With r2SCAN+U, we obtain for Cs2UIBr5 in I4mm a shortest U–Br distance of 2.78 Å, a shortest U–I distance of 3.04 Å and a shortest Cs–Br distance of 4.01 Å.
Calculations on AgK2S4Sb in Pnn2, no. 34 with r2SCAN+rVV10 yield a Pugh ratio (K/G) of 1.96, a longitudinal wave speed cL of 3.55 km s⁻¹, a transverse acoustic velocity of 1.95 km s⁻¹, a mean sound velocity vm of 2.18 km s⁻¹, a Debye temperature of 218 K and a glass limit of κ_lat of 0.47 W/(m K).